With optB86b-vdW on r²SCAN geometries, we obtain for a germanium-for-tantalum substitution (Ge_Ta) in ditantalum carbide (#164) (remark: not checked against measurements) a defect formation energy of dissolved Ge, chemical potentials fixed by bulk Ge and bulk Ta of 3.22 eV.

With RPBE on r²SCAN geometries, we obtain for an interstitial rhodium atom (Rhᵢ) in titanium silicocarbide (#194) (remark: not checked against measurements) a heat of solution of Rh from bulk rhodium of 0.10 eV.

With PBEsol on r²SCAN geometries, we obtain for an Rh atom inserted into amorphous ZrSiO₄ (q = +1 e, Fermi level in mid-gap, arithmetic mean over the global-minimum sites of the cells) (remark: not checked against measurements; a learned potential made the glass) an insertion energy relative to bulk Rh of 1.90 eV and an E_sol (ref. free Rh atom) of -4.78 eV.

Calculations on Ag on N's site in Nb4N3 (I4/mmm) (the lowest of the inequivalent sites) with RPBE on r²SCAN geometries (remark: not checked against measurements) yield a solution energy of Ag relative to bulk Ag and N₂ of 7.82 eV.

With PBEsol on r²SCAN geometries, we obtain for an iron-for-aluminum substitution (Fe_Al) in platinum dialuminide (#225) (remark: not checked against measurements) a defect formation energy of dissolved Fe, chemical potentials fixed by bulk Fe and bulk Al of 1.89 eV.

Calculations on a calcium-for-molybdenum substitution (Ca_Mo) in molybdenum monocarbide (#187) with PBEsol on r²SCAN geometries (remark: not checked against measurements) yield a defect formation energy of dissolved Ca, chemical potentials fixed by bulk Ca and bulk Mo of 5.29 eV.

With r2SCAN, we obtain for an yttrium-for-silicon substitution (Y_Si) in trimolybdenum silicide (#223) (chemical-potential range limited by precipitation of the pure elements or by vacancies forming spontaneously, without other compounds as competing phases) (remark: not checked against measurements) a dissolution energy of Y from bulk Y (Mo-rich) of 3.22 eV and a dissolution energy of Y from bulk Y (Si-rich) of 4.55 eV.

With optB86b-vdW on r²SCAN geometries, we obtain for a manganese-for-nickel substitution (Mn_Ni) in dinickel silicide (#62) (most favorable crystallographically distinct site) (remark: not checked against measurements) a defect formation energy of dissolved Mn, chemical potentials fixed by bulk Mn and bulk Ni of 0.70 eV.

Calculations on an extra Sb atom in amorphous Ta39Al14N47 (relaxed from the largest voids, mean over sites) with RPBE on r²SCAN geometries (remark: not checked against measurements; a learned potential made the glass) yield an insertion energy relative to bulk Sb of 2.47 eV.

Calculations on one Ar atom in amorphous WO3 (at one cell's lowest site, centred 3.15 Å from the nearest atom of the undisturbed glass, closest contact Ar to O 3.19 Å) with r²SCAN on r²SCAN+rVV10 geometries (remark: not checked against measurements; a learned potential made the glass; its cells are open ones, with large voids) yield an insertion energy (from the gas phase, negative when bound) of -0.07 eV.

Calculations on a rhodium-for-nitrogen substitution (Rh_N) in tantalum mononitride (#187) with optB86b-vdW on r²SCAN geometries (remark: not checked against measurements) yield a solution energy of Rh relative to bulk Rh and N₂ of 9.48 eV.

Calculations on one He atom in amorphous GeSe2 (at one cell's lowest site, centred 3.54 Å from the nearest atom of the undisturbed glass, closest contact He to Se 3.54 Å) with r²SCAN on r²SCAN+rVV10 geometries (remark: not checked against measurements; a learned potential made the glass) yield an insertion energy (from the gas phase, negative when bound) of 0.01 eV.

Calculations on interstitial F in Ti5Si3 (P63/mcm) (most stable site, F next to 6 Ti, F taken from HF with release of H2) with PBEsol on rescaled r²SCAN geometries (remark: not checked against measurements) yield a solution energy without ZPE correction of -1.14 eV and an impurity solution energy after r2SCAN zero-point correction of -1.21 eV.

Calculations on a silicon-for-nitrogen substitution (Si_N) in divanadium nitride (#162) (most favorable crystallographically distinct site) with optB86b-vdW on r²SCAN geometries (remark: not checked against measurements) yield a solution energy of Si relative to bulk Si and N₂ of 5.65 eV.

Calculations on a germanium-for-rhodium substitution (Ge_Rh) in rhodium monosilicide (#62) (chemical-potential range limited by precipitation of the pure elements or by vacancies forming spontaneously, without other compounds as competing phases) with r2SCAN (remark: not checked against measurements) yield a dissolution energy of Ge from bulk Ge (Rh-rich) of 3.33 eV and a dissolution energy of Ge from bulk Ge (Si-rich) of 1.64 eV.

With r²SCAN+rVV10, we obtain for one Kr atom in organosilicate glass (SiCOH) with one methyl group to each Si (modelled as Si22C22O33H66) (at one cell's lowest site, centred 2.84 Å from the nearest atom of the undisturbed glass, closest contact Kr to H 2.95 Å) (remark: not checked against measurements; the glass is a bond-switching model) an insertion energy (from the gas phase, negative when bound) of -0.25 eV and a change in zero-point energy on dissolution of 0.01 eV.

Calculations on an Al atom inserted into amorphous Hf₂Si₂O₅N₂ (q = +3 e, Fermi level in mid-gap, arithmetic mean over the global-minimum sites of the cells) with HSE06 on r²SCAN geometries (remark: not checked against measurements; a learned potential made the glass) yield an E_sol (ref. free Al atom) of -5.67 eV.

Calculations on an P atom inserted into amorphous Ta₅₀C₂₅N₂₅ (atom relaxed after insertion at the largest voids, unweighted mean over sites) with r2SCAN (remark: not checked against measurements; a learned potential made the glass; the glass settled further at some sites) yield an insertion energy relative to bulk P of 0.39 eV.

With PBEsol on r²SCAN geometries, we obtain for a gallium-for-titanium substitution (Ga_Ti) in Ti₂CN (#141) (alloy with an ordered atomic arrangement) (remark: not checked against measurements) a defect formation energy of dissolved Ga, chemical potentials fixed by bulk Ga and bulk Ti of 4.67 eV.

Calculations on a ruthenium-for-nickel substitution (Ru_Ni) in Ni₂Al₃ (#164) with r2SCAN (remark: not checked against measurements) yield a defect formation energy of dissolved Ru, chemical potentials fixed by bulk Ru and bulk Ni of 0.50 eV.

Calculations on a beryllium-for-tantalum substitution (Be_Ta) in Ta₄N₅ (#87) with PBEsol on r²SCAN geometries (remark: not checked against measurements) yield a defect formation energy of dissolved Be, chemical potentials fixed by bulk Be and bulk Ta of 1.78 eV.

Calculations on an Ir atom inserted into amorphous Y₂O₃ (charge 0 e, most stable site in each amorphous cell, cell-averaged) with r2SCAN (remark: not checked against measurements; a learned potential made the glass) yield an insertion energy relative to bulk Ir of 2.67 eV and an E_sol (ref. free Ir atom) of -4.43 eV.

With DD-PBE0 on r²SCAN geometries, we obtain for an Ni atom inserted into amorphous Y₂Si₂O₇ (q = +3 e, Fermi level in mid-gap, arithmetic mean over the global-minimum sites of the cells) (remark: not checked against measurements; a learned potential made the glass) an E_sol (ref. free Ni atom) of -0.81 eV.

With PBEsol on r²SCAN geometries, we obtain for an extra Y atom in amorphous TiO2 (charge +3, Fermi level at mid-gap, mean over cells' lowest sites) (remark: not checked against measurements; a learned potential made the glass; the glass settled further in some cells) an insertion energy relative to bulk Y of -8.88 eV and an E_sol (ref. free Y atom) of -13.49 eV.